Calculated properties

diamond cubic Si (Fd-3m), Cr on Si's site, charge 0, spin 1, about Td symmetry, nucleus: Cr with 4 Si at 2.44 to 2.45 Å, part of the defect and with the most spin by r2SCAN on HSE06 geometries (remark: not checked against measurements; may be spin-contaminated) → ⁵³Cr quadrupolar coupling constant CQ 0.00 MHz